Calculated properties

CsCdTlCl6 [P312], +0.75% biaxial strain in the (0001) plane
functional: r2SCAN meta-GGA
out-of-plane strain normal to (0001): -1.019 %